With harmonic transition-state theory on RPBE//rev-vdW-DF2, we obtain for CH3C* → CH2C* + H* on N/Ti-terminated TiN(100) (remark: the saddle has no imaginary mode on a rigid slab) a log10 of the forward rate constant in s⁻¹ (200 °C) of 1.9, a log10 of the forward rate constant in s⁻¹ (300 °C) of 3.6, a log10 of the forward rate constant in s⁻¹ (400 °C) of 4.9 and a log10 of the backward rate constant in s⁻¹ (300 °C, per site at unit coverages) of 8.4. With r2SCAN ΔSCF, we obtain for an O atom (neighbours Zn at 2.02 Å (which has 4 O), In at 2.18 Å (6 O), In at 2.19 Å (5 O), In at 2.23 Å (6 O); 2.67 Å from the defect) at interstitial H (charge -1; as H on metal; nearest metals Zn at 1.7 Å, Zn at 1.8 Å, In at 2.2 Å, Zn at 3.3 Å and Zn at 3.3 Å) in amorphous In-Zn mixed oxide with a molar In-to-Zn ratio of 1:1 (remark: not checked against measurements; a learned potential made the glass; usually not the lowest form at this charge; includes a lasting rearrangement of the glass; without the cell's charged background, about 0.2 eV higher per unit of positive charge) a core-level O 1s binding-energy shift (relative to its element's mean in the defect-free film) of -0.53 eV. With ωB97M-V//ωB97X-D3(BJ), we obtain for gaseous SiH2=NH (name: silanimine) a vertical ionization energy of 9.88 eV, an adiabatic ionization energy of 9.10 eV and an adiabatic electron affinity of 0.37 eV. Calculations on the Va_Ni defect in B2 nickel monoaluminide (Pm-3m, cubic) with PBEsol (remark: not checked against measurements) yield a change in formation energy at a hydrostatic volume change of -1.5% of -53 meV, a change in formation energy at a hydrostatic volume change of +1.5% of 47 meV, a change in formation energy at -2% biaxial strain in the (001) plane of -43 meV, a change in formation energy at +2% biaxial strain in the (001) plane of 56 meV, a change in formation energy at -1% strain under uniaxial stress along [100] of -6 meV and a change in formation energy at +1% strain under uniaxial stress along [100] of 8 meV.